tetragonal NbRuSr2O6 (P4/mbm, No. 127) by DFT (PBEsol) -> average volume per atom 12.4 Å^3/atom
W3MoS4Te4 (Pm), +1% uniaxial strain along [010] by DFT-LDA -> average volume per atom 21.3 Å^3/atom
NaPdPSe4 (I4/mcm), -0.5% biaxial strain in the (100) plane by PET-OMAD-S (machine-learned potential) -> average volume per atom 25.6 Å^3/atom
Cd4As2S (P3m1) by DFT-LDA -> average volume per atom 27.6 Å^3/atom